DFT results

double perovskite WMnBa₂O₆ [Fm-3m], gap: HSE06, wavelength: 285, period: 100, width: 30, height: 150 by Meep, on r2SCAN+U with the gap of HSE06 → extinction ratio of the wire grid at 285 nm 0.4 dB, wire-grid transmittance T at λ = 285 nm 98 %